Q: What does r²SCAN give for Zr6ON2 (Pnnm)?
A: The N quadrupolar coupling magnitude is 0.321 MHz and the highest pure quadrupole resonance frequency of nitrogen is 0.265 MHz.

Q: What does r²SCAN give for Sc$_2$GeTe (R$\bar{3}$m)?
A: The Ge quadrupolar coupling magnitude is 0.757 MHz, the highest pure quadrupole resonance frequency of germanium is 0.126 MHz, the tellurium electric field gradient (V$_{zz}$) is 2.13 ×10²¹ V/m² and the asymmetry parameter η of the Te EFG tensor is 0.00.

Task: estimate the r²SCAN+rVV10 result for Cs$_6$H$_2$ClF$_3$ (C2/m).
Answer: Cl quadrupolar coupling magnitude 0.560 MHz and highest pure quadrupole resonance frequency of chlorine 0.322 MHz

Task: estimate the r²SCAN+rVV10 result for C14H18Cl2HgN2 (P-4b2).
Answer: Cl quadrupolar coupling magnitude 11.6 MHz and highest pure quadrupole resonance frequency of chlorine 5.82 MHz

Task: estimate the r²SCAN result for NiZr$_3$O (Cmcm).
Answer: O quadrupolar coupling magnitude 0.651 MHz and highest pure quadrupole resonance frequency of oxygen 0.193 MHz

Task: estimate the r²SCAN result for Nb$_3$B$_2$S (P6$_3$/mmc).
Answer: S quadrupolar coupling magnitude 3.34 MHz and highest pure quadrupole resonance frequency of sulfur 1.67 MHz

Task: estimate the r²SCAN+rVV10 result for C24H22ClNO3 (P1).
Answer: Cl quadrupolar coupling magnitude 68.1 MHz and highest pure quadrupole resonance frequency of chlorine 34.2 MHz

Q: What does r²SCAN give for Zr3Pd3Zn2Al (Amm2)?
A: The Al quadrupolar coupling magnitude is 2.11 MHz and the highest pure quadrupole resonance frequency of aluminum is 0.580 MHz.

Task: estimate the r²SCAN+rVV10 result for Cr(N2H5)2(SO4)2 (P-1).
Answer: S quadrupolar coupling magnitude 2.81 MHz and highest pure quadrupole resonance frequency of sulfur 1.47 MHz

Q: What does r²SCAN give for NbTaCuTe$_4$ (Pm)?
A: The Ta quadrupolar coupling magnitude is 597 MHz, the highest pure quadrupole resonance frequency of tantalum is 124 MHz, the niobium electric field gradient (V$_{zz}$) is 4.62 ×10²¹ V/m², the asymmetry parameter η of the Nb EFG tensor is 0.37, the Nb quadrupolar coupling magnitude is 35.8 MHz and the highest pure quadrupole resonance frequency of niobium is 5.90 MHz.

Q: What does r²SCAN give for RuNi$_2$Sc$_8$ (C2/m)?
A: The Ru quadrupolar coupling magnitude is 53.7 MHz and the highest pure quadrupole resonance frequency of ruthenium is 15.9 MHz.

Q: What does r²SCAN give for Sr2PtN2 (I4/mmm)?
A: The N quadrupolar coupling magnitude is 1.31 MHz and the highest pure quadrupole resonance frequency of nitrogen is 0.997 MHz.

Q: What does r²SCAN give for LaScPt2Si2 (P-3m1)?
A: The Sc quadrupolar coupling magnitude is 12.3 MHz, the highest pure quadrupole resonance frequency of scandium is 2.64 MHz, the silicon electric field gradient (V$_{zz}$) is 3.63 ×10²¹ V/m² and the asymmetry parameter η of the Si EFG tensor is 0.00.

Task: estimate the r²SCAN result for MgBiO$_3$ (R$\bar{3}$).
Answer: O quadrupolar coupling magnitude 5.97 MHz and highest pure quadrupole resonance frequency of oxygen 1.77 MHz

Q: What does r²SCAN give for CsTa(PO4)2 (C2/m)?
A: The Ta quadrupolar coupling magnitude is 467 MHz, the highest pure quadrupole resonance frequency of tantalum is 92.7 MHz, the phosphorus electric field gradient (V$_{zz}$) is -5.50 ×10²¹ V/m² and the asymmetry parameter η of the P EFG tensor is 0.12.

Task: estimate the r²SCAN result for Rb2BaOs2O7 (I4/mmm).
Answer: Ba quadrupolar coupling magnitude 13.2 MHz and highest pure quadrupole resonance frequency of barium 6.58 MHz

Task: estimate the r²SCAN result for TaNiB2 (Pnma).
Answer: Ni quadrupolar coupling magnitude 9.65 MHz and highest pure quadrupole resonance frequency of nickel 5.43 MHz

Q: What does r²SCAN give for Mg$_6$Ca$_2$Ge$_3$ (P$\bar{6}$2m)?
A: The Ge quadrupolar coupling magnitude is 21.4 MHz and the highest pure quadrupole resonance frequency of germanium is 3.46 MHz.

Q: What does r²SCAN+U+rVV10 give for MnZnKBr$_5$ (C2/c)?
A: The Zn quadrupolar coupling magnitude is 3.37 MHz, the highest pure quadrupole resonance frequency of zinc is 0.974 MHz, the manganese electric field gradient (V$_{zz}$) is -3.85 ×10²¹ V/m², the asymmetry parameter η of the Mn EFG tensor is 0.46, the Mn quadrupolar coupling magnitude is 30.7 MHz and the highest pure quadrupole resonance frequency of manganese is 8.87 MHz.

Q: What does r²SCAN give for BaAgTlF$_6$ (P312)?
A: The Ba quadrupolar coupling magnitude is 7.11 MHz, the highest pure quadrupole resonance frequency of barium is 3.56 MHz, the fluorine electric field gradient (V$_{zz}$) is 8.38 ×10²¹ V/m² and the asymmetry parameter η of the F EFG tensor is 0.52.

Q: What does r²SCAN give for LaAlUO6 (P-31c)?
A: The O quadrupolar coupling magnitude is 0.923 MHz and the highest pure quadrupole resonance frequency of oxygen is 0.257 MHz.

Q: What does r²SCAN+rVV10 give for copper gallium telluride (CuGaTe$_2$) (R3m)?
A: The Ga quadrupolar coupling magnitude is 24.1 MHz and the highest pure quadrupole resonance frequency of gallium is 12.0 MHz.

Task: estimate the r²SCAN+rVV10 result for LaMgBi2 (P4/mmm).
Answer: Mg quadrupolar coupling magnitude 2.34 MHz, highest pure quadrupole resonance frequency of magnesium 0.703 MHz, bismuth electric field gradient (V$_{zz}$) 67.9 ×10²¹ V/m², asymmetry parameter η of the Bi EFG tensor 0.17, Bi quadrupolar coupling magnitude 693 MHz and highest pure quadrupole resonance frequency of bismuth 115 MHz

Q: What does r²SCAN give for CsRbTl2F4 (P2/m)?
A: The Rb quadrupolar coupling magnitude is 8.38 MHz and the highest pure quadrupole resonance frequency of rubidium is 4.41 MHz.